First-principles data

compound  symmetry  system  theory  remark  formation enthalpy [eV]
bismuth selenoiodide  Pnma, no. 62  neutral Bi vacancy, 24-site supercell, all Δμ = 0 relative to the elemental phases  r²SCAN+D4  doubtful: it includes the strain energy of another functional's geometry  2.88
Nb3WSi8  Immm, no. 71  neutral Si vacancy (site 1 of 3), 36-site supercell, all Δμ = 0 relative to the elemental phases  r2SCAN meta-GGA  -  2.95